r2SCAN+rVV10 gives Pm-3m LiTl(110) on a P63mc AlN(11-20) substrate (remark: this method failed a lab check: work of separation) an interface separation energy of 1.08 J m⁻².
r2SCAN+rVV10 with HSE06 band edges predicts that P42/nmc ZrO2(100) on F-43m InSb(110) has a VBO (film relative to the substrate) of -3.53 eV and a CBO (film relative to the substrate) of 2.08 eV.
r2SCAN+rVV10 predicts that I4/mmm In(101) on a Pm-3m ScPt3(100) substrate, coincidence cell 2 has an interface separation energy of 3.29 J m⁻², a closest atomic contact across the interface of 2.68 angstrom and an interfacial contact potential of -1.31 eV.
r2SCAN+rVV10 with HSE06 band edges gives Fm-3m K2Te(110) on I-42d CuInS2(110) a VBO (film relative to the substrate) of -0.730 eV and a CBO (film relative to the substrate) of 0.863 eV.
r2SCAN+rVV10 with HSE06 band edges predicts that a Pm-3m HoRh(110) contact to P213 RuSi(110) (remark: this method failed a lab check: a barrier's change between two metals on one substrate; 4f levels left out) has a Schottky barrier height for electrons of 0.447 eV and a Schottky barrier height for holes of 0.249 eV.
r2SCAN+rVV10 with HSE06 band edges predicts that a P6/mmm MgB2(10-11) contact to Pm-3m BaSnO3(100) (remark: this method failed a lab check: a barrier's change between two metals on one substrate) has a Schottky barrier height for electrons of -0.823 eV and a Schottky barrier height for holes of 3.41 eV.
HSE06 + spin-orbit coupling gives GaAs/Al0.125Ga0.875As0.8125Sb0.1875, strained to GaAs (001) a CBO (second layer relative to the first layer) of 0.120 eV, a VBO (first layer relative to the second layer) of -0.223 eV, a calculated bandgap of the first layer of 1.30 eV and a calculated bandgap of the second layer of 1.20 eV.
r2SCAN+rVV10 gives Pm-3n Nb3Pt(111) on a R-3m Ca2AsI(0001) substrate (remark: this method failed a lab check: work of separation) an interface separation energy of 0.880 J m⁻².
r2SCAN+rVV10 predicts that P4/nmm LaSF(101) on a P4mm BaTiO3(100) substrate, coincidence cell 2 has an interface separation energy of 1.14 J m⁻², a closest atomic contact across the interface of 2.12 angstrom and an interfacial dipole of 0.141 eV.
r2SCAN+rVV10 predicts that Fm-3m Pt(111) on a Pnma PbBr2(001) substrate (remark: this method failed a lab check: work of separation) has an interface separation energy of 0.852 J m⁻².
r²SCAN gives Ni6SnSi (P4/mmm) (remark: the magnetic order is undecided) a max. atomic moment of 0.13 Bohr magnetons, a magnetization of 0.04 T, a spin polarization ratio at the Fermi energy (absolute value) of 56 % and a magnetic energy difference ΔE = E_other − EFM (lowest-energy other order) of 3 meV per magnetic atom.
r2SCAN+rVV10 with HSE06 band edges predicts that P42/mnm NiF2(110) on F-43m InSb(110) has a VBO (film relative to the substrate) of -3.51 eV and a CBO (film relative to the substrate) of 2.39 eV.
r2SCAN+rVV10 with HSE06 band edges gives R3c LiNbO3(11-20) on P3121 Te(10-10) a VBO (film relative to the substrate) of -3.74 eV and a CBO (film relative to the substrate) of 0.881 eV.
r2SCAN+rVV10 with HSE06 band edges predicts that C2/m MgMoO4(110) on I-42d AgGaSe2(110) has a VBO (film relative to the substrate) of -2.85 eV and a CBO (film relative to the substrate) of 0.874 eV.
r2SCAN+rVV10 gives R-3m Sb(0001) on a Fd-3m Si(100) substrate, coincidence cell 4 (remark: this method failed a lab check: work of separation) an interface separation energy of 0.989 J m⁻².
r2SCAN+rVV10 with HSE06 band edges gives Ta(110) on KCl(110) (rock salt structure) a Schottky barrier height for electrons of 1.42 eV.
r2SCAN+rVV10 predicts that the corundum-type In2O3(01−12)–Cu(001) interface has an interface spacing of 1.81 angstrom.
r2SCAN+rVV10 predicts that I-4 ZnAl2Te4(100) on a F-43m ZnTe(100) substrate has an interface separation energy of 1.30 J m⁻², a closest atomic contact across the interface of 2.58 angstrom and an interfacial dipole of -0.324 eV.
r2SCAN+rVV10 gives Pnnm NiSb2(010) on a Fm-3m Au(111) substrate an interface separation energy of 1.56 J m⁻², a closest atomic contact across the interface of 2.66 angstrom and an interfacial contact potential of -0.505 eV.
r2SCAN+rVV10 predicts that Fm-3m Au(110) on a Fm-3m Ba2MgWO6(110) substrate, coincidence cell 3 (remark: this method failed a lab check: work of separation) has an interface separation energy of 1.11 J m⁻².
r2SCAN+rVV10 gives P63/mmc Hf(0001) on Fm-3m Cu(111), fit 2 an interface separation energy of 3.91 J m⁻², a closest atomic contact across the interface of 2.52 angstrom and an interfacial contact potential of -0.521 eV.
r2SCAN+rVV10 with HSE06 band edges gives Fm-3m PbS(100) on Fm-3m ZrO2(111) a VBO (film relative to the substrate) of 2.70 eV and a CBO (film relative to the substrate) of -1.85 eV.
r2SCAN+rVV10 gives P2/c InNbO4(110) on a C2221 BaNb2O6(010) substrate, coincidence cell 2 an interface separation energy of 1.50 J m⁻², a closest atomic contact across the interface of 1.82 angstrom and an interfacial dipole of -0.829 eV.
r2SCAN+rVV10 gives P-6m2 MoP(10-10) on an Ia-3 Ho2O3(100) substrate a closest atomic contact across the interface of 1.59 angstrom and an interfacial dipole of 1.31 eV.